First-principles data

amorphous InGaZnO4 of low density (4.75 g/cm³), Ga atom (neighbours O at 1.84, 1.84, 1.85 and 1.85 Å; nearest metal Ga at 2.88 Å; 5.58 Å from the defect) at an O vacancy (charge +1; the missing O was bonded to 1 In, 1 Ga and 2 Zn; nearest metals Zn at 2.1 Å, Ga at 2.2 Å, In at 2.4 Å, Zn at 2.9 Å and Zn at 2.9 Å) by LAK on r2SCAN geometries (remark: a learned potential made the glass; this form is never the stable one in HSE06) => net s spin on the atom (in its PAW sphere) 0.004 electrons, net p spin on the atom (in its PAW sphere) 0.004 electrons, net d spin on the atom (in its PAW sphere) 0.001 electrons